DFT-r2SCAN gives Zn8Ru3Y3 (Immm) a unscreened plasma energy of free electrons of 3.10 eV, a least unscreened plasma energy over polarisations of 2.47 eV, a lowest plasmon of 13.98 eV, a plasmonic quality −ε1/ε2 at 633 nm of 0.41, a sunlight absorbed by an opaque piece of 34 % and a daylight through a 10 nm film of 22 %.
r2SCAN shifted to the HSE06 gap gives Sr4PdTi3O12 (P-1) a refractive index at long wavelengths of 2.39, an electronic permittivity of 5.70, a refractive index at 589 nm of 2.56, a birefringence at long wavelengths of 0.025, a birefringence at 589 nm of 0.063 and an onset of direct absorption at 1 per μm of 2.59 eV.
DFT-r2SCAN predicts that AuAg5 (P-62m) has an interband ε2 (0.5 eV) of 64, an interband ε2 (0.75 eV) of 15, an interband ε2 (1 eV) of 5.9, an interband ε2 (1.25 eV) of 3.3, an interband ε2 (1.5 eV) of 2.8 and an interband ε2 (2 eV) of 2.3.
r2SCAN+rVV10 gives La4RuSe2S (P2/m) an interband ε2 (3 eV) of 8.9 and an interband ε2 (5 eV) of 9.3.